DFT results

4H-SiC, vacancy–sulfur defect pair (Va_C–S_C), lowest formation energy configuration for each q by HSE06 hybrid DFT (remark: a charge isn't stable at this strain; not checked against measurements) -> (+2/+1) charge transition level above the VBM at +2% biaxial strain in the (001) plane 1.684 eV
monoclinic Ga₂O₃, magnesium–calcium defect pair (Mg_Ga–Ca_Ga), lowest formation energy configuration for each q by HSE06 hybrid DFT (remark: the pair may not be bound; the supercell may bias an open shell's anisotropy; its two charges lie on unlike sites or axes; a charge isn't stable at this strain; not checked against measurements) -> (0/-1) charge transition level above the VBM at +2% biaxial strain in the (001) plane 1.180 eV
beta-Si₃N₄, carbon–carbon defect pair (C_Si–C_N), lowest formation energy configuration for each q by HSE06 hybrid DFT (remark: it may have changed its form; not checked against measurements) -> (-1/-3) charge transition level above the VBM at +2% biaxial strain in the (001) plane 4.631 eV
HfZrO₄ (Pc, #7), tungsten–gallium defect pair (W_Hf–Ga_Hf), chemically ordered alloy, most stable configuration at every charge state by HSE06 hybrid DFT (remark: the supercell may bias an open shell's anisotropy; it may have changed its form; not checked against measurements) -> (+1/0) charge transition level above the VBM at +2% biaxial strain in the (001) plane 3.428 eV